## Hf2ZrTiO8 (space group I-42m)
PBE results
calculated maximum gap around the Fermi energy: 3.323 eV
calculated occupied-unoccupied gap: 3.323 eV

## wurtzite GaN (space group P63mc), (10-10) surface, 5.6 Å film
PBE results
E_vac − E_VBM: 5.70 eV
measured: GaN (P63mc): ionisation energy 7.5 eV (p-type; sum of electron affinity and band gap)

## magnesium zinc oxide Mg₂ZnO₃ (space group P-3m1, trigonal)
HSE06 results
calculated maximum gap around the Fermi energy: 4.926 eV
calculated occupied-unoccupied gap: 4.926 eV

## gupeiite (Fe₃Si), aluminum substitutional on silicon (Al_Si), 1/8 substitution
PBEsol results
electronic density of states near the Fermi level (within about 0.4 eV): 0.859 states/eV per atom
spin polarisation near the Fermi level: 8.87 %
total spin magnetic moment of the cell: 39.41 Bohr magnetons
max. atomic spin moment ms: 2.451 Bohr magnetons